DFT results

compound; case; functional; remark; Ti 2p3/2 core-level binding energy relative to EF (calibrated against one experimental peak) [eV]
fully NH-covered TiN(111), with NH on the N sites that continue the bulk lattice; "surface Ti atom (bonded to 3 N, and to 2 F of the adsorbate; 1.0 Å above the adsorbate-free surface's top heavy atom) beside reacted XeF2 (split into Xe (with no bond to the surface) and 2 × F (on Ti)), coverage 1.08 per nm²"; r2SCAN ΔSCF on r2SCAN+rVV10 geometries; "its lab check passed, but had no case like this; an idealized termination; its calibration, in a metal, may not carry over; other products may be lower"; 456.28